{"formula": "Ag2Mn2TiSe6", "sg": "No. 162", "xc": "PBEsol+DMFT", "largest lasting moment of a d shell in the paramagnet [μB]": 3.936, "largest instantaneous moment of a d shell [μB]": 4.056}